DFT results

BaSbO3 (Fm-3m), gap: G0W0; the Bethe-Salpeter equation (on r2SCAN's bands, from G0W0's gap); calculated photon energy of the first bright exciton (counted from G0W0's gap): 2.81 eV
In2Sb(PF6)2Cl3 (P1), gap: G0W0; the Bethe-Salpeter equation (on r2SCAN's bands, from G0W0's gap); calculated photon energy of the first bright exciton (counted from G0W0's gap): 5.60 eV
CaMg(O2)2 (R-3), gap: G0W0; the Bethe-Salpeter equation (on r2SCAN's bands, from G0W0's gap); calculated photon energy of the first bright exciton (counted from G0W0's gap): 6.22 eV
SiO(SO3) (Pnma), gap: G0W0; the Bethe-Salpeter equation (on r2SCAN's bands, from G0W0's gap); calculated photon energy of the first bright exciton (counted from G0W0's gap): 6.27 eV